| Crystal | Symmetry | Case | Method | Result |
|---|---|---|---|---|
| SnGe | P-4m2 | phosphorus incorporated on the germanium sublattice (PGe) (next to 2 Ge and 2 Sn), site fraction 1/16 | r2SCAN meta-GGA | DOS near EF (about ±0.4 eV) 0.131 states/eV per atom |
| Sr3CaZn2 | P4/mmm | neutral Sr vacancy (14-fold site), 24-atom cell | r2SCAN meta-GGA | DOS near EF (about ±0.4 eV) 0.881 states/eV per atom |
| NbTa4Mo4 | Imm2 | - | r2SCAN+D3(BJ) | calculated energy band gap 0.0 eV |
| TaCo2Ni | - | (0001) slab, thickness t ≈ 12 Å (ordered-cell indices), Ru substitution at the outermost Co sites | r2SCAN meta-GGA | DOS near EF (about ±0.2 eV) 1.025 states/eV per atom |